Task: estimate the r2SCAN+rVV10 result for pre-perovskite PbTiO3 (space group No. 87).
Answer: total magnetic moment per atom 0.0 μB per atom

Q: What does r2SCAN+rVV10 give for RbCo2TeO6 (space group Ama2)?
A: The ΔHf is -1.4 eV atom⁻¹.

Task: estimate the r²SCAN result for NaPt4Si3 (space group No. 123).
Answer: average volume per atom 16 Å³/atom

Q: What does HSEsol give for CsNa2Zn3Sb3 (space group No. 187)?
A: The average volume per atom is 30 Å³/atom.

Q: What does G₀W₀@r2SCAN give for KNa2P (space group Fm-3m)?
A: The calculated Eg,dir − Eg (G0W0, no excitonic effects) is 0.00 eV.

Q: What does r2SCAN+rVV10 give for Cs3Br (space group No. 221) (non-spin-polarized)?
A: The average volume per atom is 92 Å³/atom.

Task: estimate the r2SCAN+U+rVV10 result for MnSbF8 (space group No. 55).
Answer: largest atomic magnetic moment 3.17 μ_B, saturation magnetisation μ_0M_s 0.00 T and energy of the lowest non-ferromagnetic order relative to the ferromagnetic state -2 meV per magnetic atom

Task: estimate the HSE06 result for Hf2ON2 (space group Pbcn).
Answer: calculated minimum direct band gap 3.04 eV

Q: What does r²SCAN give for EuPdGa2 (space group No. 63)?
A: The total magnetic moment per atom is 1.8 μB per atom.

Task: estimate the r2SCAN+rVV10 result for CsPO3 (space group No. 4).
Answer: average volume per atom 19 Å³/atom

Task: estimate the r²SCAN result for V3SiB4 (space group No. 187).
Answer: incompressibility 252 GPa

Task: estimate the r2SCAN+rVV10 result for Ni5PbGeBi (space group No. 107).
Answer: average volume per atom 16 Å³/atom